Calculated properties

- HfO2 [P4_2/nmc], Rh substituting for Hf: G0W0@r2SCAN + r2SCAN relaxation energies (remark: less sure for a partly filled d or f shell; the host's gap may be too narrow; not converged with the cell's size; not checked against measurements) E(-1/0) - E_VBM 2.69 eV
- C [Fd-3m], substitutional Ir dopant, net spin moment: 1 μB for charge 0, 0 μB for charge -1: DD-r2SCAN E(-1/0) - E_VBM 4.52 eV, E_CBM - E(-1/0) 1.07 eV
- MgZn3Se4 [P-43m], Co substituting for Zn, alloy with ordered site occupancies: r2SCAN with HSE06 band edges (remark: less sure for a partly filled d or f shell; the host's gap may be too narrow; this method missed its lab check) E(-1/0) - E_VBM 2.47 eV, E_CBM - E(-1/0) 0.17 eV
- wurtzite ZnO [P6_3mc], P substituting for O, net spin moment: 1 μB for charge 0, 0 μB for charge -1: HISS (remark: this method missed its lab check) E(-1/0) - E_VBM 2.32 eV, E_CBM - E(-1/0) 1.14 eV [experimental value: ZnO (P63mc): defect level above the valence band = 127 meV (for P, acceptor, photoluminescence), defect level above the valence band = 123 meV (for P, acceptor, photoluminescence)]
- cubic GaAs, H at an interstitial site paired with O substituting for As, spin-polarized, total moment 1 μB at charge state +1 and 0 μB at charge state 0, not the lowest-energy structure but a metastable one at charge state 0: DD-r2SCAN (remark: one charge is never the lowest (negative U); it has rearranged away from the named sites) E(0/+1) - E_VBM 0.52 eV, E_CBM - E(0/+1) 0.83 eV
- Ga3AlP4 [P-43m], Fe on Ga's site, an ordered alloy: r2SCAN with HSE06 band edges (remark: less sure for a partly filled d or f shell; a charge may not be stable; this method missed its lab check) E(-2/-1) - E_VBM 2.12 eV, E_CBM - E(-2/-1) 0.17 eV
- MgAl2O4 spinel [Fd-3m], Ag substituting for Mg: G0W0@r2SCAN + r2SCAN relaxation energies (remark: less sure for a partly filled d or f shell; the host's gap may be too narrow; not converged with the cell's size; not checked against measurements) E(-1/0) - E_VBM 3.35 eV
- wurtzite GaN, Li substituting for Ga paired with B substituting for Ga, spin-polarized, total moment 1 μB at charge state +1 and 0 μB at charge state 0, not the lowest-energy structure but a metastable one at charge state 0: HSE06 hybrid DFT (remark: the same atoms are lower as another defect) E(0/+1) - E_VBM 1.52 eV, E_CBM - E(0/+1) 1.70 eV
- rock-salt MgO, B substituting for Mg paired with Al substituting for Mg, lowest-energy configuration for each charge state: HSE06 hybrid DFT (remark: not checked against measurements) E(+1/+2) - E_VBM 5.43 eV, pressure coefficient of ε(+2/+1) − E_V -13 meV/GPa, pressure coefficient of the depth of the (+2/+1) charge transition level below the conduction band edge 78 meV/GPa
- Ga7AlAs8 [F-43m], Na substituting for Al, alloy with ordered site occupancies: DD-RSH-CAM (remark: spin-orbit coupling matters here, and is left out; a charge may not be stable; a less sure level) E(-2/-1) - E_VBM 0.67 eV, E_CBM - E(-2/-1) 1.04 eV
- In3AlAs4 [P-43m], Re substituting for Al, alloy with ordered site occupancies: r2SCAN+rVV10 with HSE06 band edges (remark: spin-orbit coupling matters here, and is left out; less sure for a partly filled d or f shell) E(0/+1) - E_VBM 0.58 eV, E_CBM - E(0/+1) 0.46 eV
- zinc-blende AlP, Ca substituting for Al: r2SCAN with HSE06 band edges + a polaron self-interaction correction (remark: may be too deep; a charge may not be stable; this method missed its lab check) E(-1/0) - E_VBM 0.78 eV, E_CBM - E(-1/0) 1.50 eV
- rutile TiO2, Rh substituting for Ti, magnetic moment 2 μB in charge state +1 and 1 μB in charge state 0, metastable configuration in charge states +1 and 0: HSE06 hybrid DFT (remark: depends on the cell's size) E(0/+1) - E_VBM 0.81 eV, E_CBM - E(0/+1) 2.61 eV
- Al4Sb3As [P-43m], W at an interstitial site, alloy with ordered site occupancies: HSE06 hybrid DFT (remark: a lower state may be missing; spin-orbit coupling matters here, and is left out; less sure for a partly filled d or f shell; this method missed its lab check) E(+1/+2) - E_VBM 0.33 eV, E_CBM - E(+1/+2) 1.09 eV, E(0/+1) - E_VBM 0.76 eV, E_CBM - E(0/+1) 0.66 eV
- bixbyite In2O3 [Ia-3], Na substituting for In, 6-fold O-coordinated In site, mean distance 2.18 Å, total magnetic moment 1 μB for q = -1 and 0 μB for q = -2: r2SCAN meta-GGA (remark: one charge is never the lowest (negative U); this method missed its lab check) E(-2/-1) - E_VBM 0.57 eV, E_CBM - E(-2/-1) 1.10 eV
- beta-Si3N4 [P6_3/m], Al substituting for Si paired with Al substituting for Si, lowest-energy configuration for each charge state: r2SCAN meta-GGA (remark: the pair may not be bound; its two charges lie on unlike sites or axes; not checked against measurements) E(-2/-1) - E_VBM 1.07 eV, pressure coefficient of ε(-1/-2) − E_V 1 meV/GPa, pressure coefficient of the depth of the (-1/-2) charge transition level below the conduction band edge 13 meV/GPa